Computed values

| compound | symmetry | case | theory | result |
|---|---|---|---|---|
| TiGeO4 | Cmmm | (010) surface, 6.4 Å film | HSE06 | calculated min. direct gap 3.365 eV |
| ordered In₀.₅Ga₀.₅P₀.₅Sb₀.₂₅As₀.₂₅ | Pm, no. 6 | - | LDA | ΔH_mix relative to InGaPSb (Pmc21) and InGaPAs (Pmc21) 11.04 meV per atom |
| rock-salt MgSe | Fm-3m | (001) surface, 16.3 Å film | revPBE | conduction band minimum below the vacuum level 3.3 eV |
| Sn₃S₂Se₄ | P3m1, no. 156 | Cl at the S position (site 2 of 2), 25% Cl-doped | PBE+D3(BJ) | a-axis length 3.811 Å; unit-cell edge length c 17.82 Å; ⟨d⟩ from the doped site to its 3 NNs 2.848 Å; atomic volume change ΔΩ/Ω0 1.424 % |
| ordered AlP₀.₅As₀.₅(100) | Pmn2₁, no. 31 | d_slab = 9.9 Å | PBEsol | ionization potential 5.5 eV |
| hexagonal close-packed yttrium | - | - | WC | near-Fermi-level density of states (DOS, window half-width ≈ 0.2 eV) 1.942 states/eV per atom; avg. Fermi velocity vF 2.592 10⁵ m/s |
| CuPt-ordered Ga₀.₅Al₀.₅As(11-20) | - | d_slab = 12.0 Å | HSE06@PBE | calculated min. direct gap 1.927 eV |
| B₃As₂Sb(11-20) | P3m1, no. 156 | d_slab = 5.2 Å | PBEsol | electron work function 5.3 eV |